[PBE0-D3(BJ)//ωB97X-D3(BJ)] gaseous ZrBr2⁻, doublet, anion of: zirconium dibromide (remark: a ground state's spin is unsure): quartet–doublet electronic energy gap (EQ − ED) = -0.07 eV